First-principles data

We ran DFT (r2SCAN) on interstitial Ti at the 90° Shockley partial in Ge [Fd-3m] (Burgers vector 1/6⟨112⟩, line along ⟨110⟩, glide plane (111), core structure: glide set, with the double-period reconstruction, one defect per 16.1 Å of line) (remark: this method missed its lab check in Si) and found that its dislocation binding energy for a Fermi level 0.02 eV above the valence band maximum, positive if attractive is 0.81 eV and its dislocation binding energy for a Fermi level 0.24 eV above the valence band maximum, positive if attractive is 1.03 eV.
When Re_4 on θ-TaN(0001) terminated by 1 ML NH at the next N sites (lowest-energy isomer identified, without surface reaction) is calculated with DFT-PBEsol (remark: the same calculation in r2SCAN+rVV10 missed its lab check; rests on an intact structure that is metastable against reacting with the surface; an idealized termination), the cluster binding energy per atom vs. separated adatoms on the surface (positive = bound) is 1.24 eV, the energy cost of splitting off one atom as an isolated adatom is 0.77 eV, the E$_{f}$/atom, referenced to the bulk metal is 3.48 eV, the average binding energy per atom of the supported cluster, free-atom reference (positive = bound) is 5.31 eV and the fragmentation energy into adsorbed clusters of 2 and 2 atoms is 2.56 eV.